DFT results

At the LAK on r2SCAN geometries level, an O atom (bonded to 3 In and 1 Zn; 3.47 Å from the defect) at interstitial H (charge +1; as a hydroxyl; nearest metals Zn at 2.5 Å, In at 2.6 Å, Ga at 2.9 Å, Zn at 2.9 Å and Zn at 3.1 Å) in InGaZnO₄ (amorphous, quench rate = 3 K/ps) (remark: such values missed their lab check; a learned potential made the glass; includes a lasting rearrangement of the glass) shows a C_Q(¹⁷O) of -2.97 MHz.